DFT results

## Fe2TiO5 (Cmcm), double counting: following, kelvin: 600
PBEsol+DMFT at 600 K results
proportion of states on the magnetic ions at that gap's poorer edge: 2 %